- bare Cu(100), surface Cu atom (bonded to 8 Cu, and to C of the adsorbate; 0.1 Å above the adsorbate-free surface's top heavy atom) beside intact adsorbed acetylacetone (enol), coverage 0.99 per nm²: r²SCAN on r²SCAN+rVV10 geometries Bader charge of Cu (ground state) 0.10 e, Bader charge of Cu (with the core hole, counting its charge) 0.57 e